Calculated properties

Formula  Case  Theory  Remark  Result
amorphous indium-gallium oxide (3:1 In:Ga)  In atom (bonded to 5 O; to 6 O without the defect; 2.63 Å from the defect) at interstitial H (charge +1; as a hydroxyl; nearest metals In at 2.6 Å, In at 2.7 Å, In at 2.8 Å, In at 2.9 Å and In at 3.0 Å)  r2SCAN  such values missed their lab check, which had only other elements; a learned potential made the glass; includes a lasting rearrangement of the glass  ¹¹⁵In C_Q 223 MHz; EFG asymmetry parameter η 0.70
InGaZnO₄ (amorphous, low density, 5.24 g/cm³)  In atom (bonded to 5 O; 3.97 Å from the defect) at an O vacancy (charge 0; the missing O was bonded to 2 In and 2 Zn; nearest metals In at 1.5 Å, Zn at 2.3 Å, In at 2.3 Å, Zn at 3.3 Å and Ga at 3.4 Å)  LAK on r²SCAN geometries  such values missed their lab check, which had only other elements; a learned potential made the glass  ¹¹⁵In C_Q -258 MHz